Computed values

transition-state theory on rev-vdW-DF2//r2SCAN+rVV10 (no better than guessing on published processes) run on H/Si(100)-(2×1) (1 H per dimer atom) vs a-SiO2 (OH density 4.1 nm⁻²), initial uptake of (1,3-cyclohexadiene)(p-cymene)ruthenium with no inhibitor, partial pressure of the precursor: 10 Pa (remark: this method missed its lab check on sticking probabilities; first steps on ideal surfaces, not a film's selectivity; one patch of a glass that a learned potential made; the limits are for a further step that takes 1 s or no time; the slab has a lower form; this approach missed its lab check on selectivity; uptake on H-terminated Si is rough; uptake on SiO2 may be too low) finished: lower-bound log10 uptake selectivity (rate on H-terminated Si over rate on SiO2) at 150 °C = -11.0, lower-bound log10 uptake selectivity (rate on H-terminated Si over rate on SiO2) at 250 °C = -8.8, lower-bound log10 uptake selectivity (rate on H-terminated Si over rate on SiO2) at 350 °C = -7.1, upper bound of log₁₀ of the uptake rate on hydrogen-terminated silicon relative to SiO2 at 150 °C = 0.6, upper bound of log₁₀ of the uptake rate on hydrogen-terminated silicon relative to SiO2 at 250 °C = 3.3, upper bound of log₁₀ of the uptake rate on hydrogen-terminated silicon relative to SiO2 at 350 °C = 4.4
transition-state theory on ωB97M-V//r2SCAN+rVV10 run on amorphous Si3N4 with 4.3 NH2 and 4.3 NH per nm², carrying the product of Ru(dmbd)(CO)3 → Ru(dmbd)(CO)2* + CO, reaction Ru(dmbd)(CO)2* + H2 → Ru(dmbd)(CO)(H2)* + CO (with the co-reactant's H-H bond parted), surface cell area 1.16 nm², p = 10 Pa (remark: not checked against measurements; its edge-sharing tetrahedra may be unusually reactive; one patch of a glass that a learned potential made; the ligand could probably leave far faster unaided; the slab has a lower form; with estimated vibrations) finished: decadic logarithm of the rate coefficient in s⁻¹ for reaction out of the adsorbed state at 250 °C = -7.7
r²SCAN run on L12 Al3Sc(111)/L12 Al3Sc(111) interface with 3.5 × 10¹⁴ N atoms/cm², listed from the bottom up, close-packed rows parallel, the two leads twinned (remark: this method missed its lab check; an idealized interface) finished: work of separation W_sep at the weakest plane = 2.43 J/m2
rev-vdW-DF2 run on reaction W(N(CH3)2)* + O* → W(CH3NCH2)* + OH* on W(110) (remark: this method missed its lab check) finished: E_act vs. separately adsorbed reactants = 1.68 eV